GeAsSe (#52), +2.25% strain along the [010] axis, no transverse cell relaxation | rVV10 (remark: without LO-TO splitting) | maximum zone-center phonon frequency (no LO-TO splitting): 289 cm^-1
ordered Mg0.5Zn0.5O (#59), (100) in-plane biaxial strain of +3%, no out-of-plane cell relaxation | optB88-vdW | energy relative to the unstrained structure: 20.73 meV per atom | average of the two in-plane principal stresses (tension taken as positive): 10.41 GPa
InSeF (#186) | DFT (r2SCAN) | electron effective mass m*: 0.07 m_0
Ag2ZnO4 (#88), lattice parameters set to Ag2CdO4 values | GW (G0W0@r²SCAN) | computed smallest direct gap: 1.858 eV
PtAg (#187) | DFT (PBEsol) | bulk resistivity at room temperature: 4.3 micro-ohm cm
Ca2ScO3 (#71) | HSE12 | mean atomic volume: 12.5 Å³ per atom
Sc2InS (#12) | DFT (PBEsol) | D(E) averaged from about 0.4 eV below to about 0.4 eV above E_F: 0.501 states/eV per atom
LuInOSe2 (#129) | DFT (r2SCAN) | computed energy gap: 0.93 eV
CsK2I3 (#164) | DFT-LDA | lowest zone-centre optic mode frequency (negative when imaginary): 48.11 cm^-1
ordered Zn0.25Hg0.75S (#160) | DFT-LDA | G_H: 18.51 GPa | modulus of elasticity (Hill average): 50.92 GPa | elastic constant C11: 93.33 GPa | elastic constant C12: 51.95 GPa | elastic constant C13: 52.58 GPa | elastic constant C33: 116.3 GPa
cubic TiS2 (Fd-3m), +6.75% shear strain between [110] and [001] | DFT (r2SCAN) | computed energy gap: 0.00 eV [lab value: unstrained TiS2 (C6 (CdI2 type), P-3m1): optical gap 0.7 eV (298 K, near-stoichiometric, slightly Ti-rich)]
HfSi2GeO8 (#65) | WC | harmonic average of the effective mass of holes over crystal directions: 1.566 m_0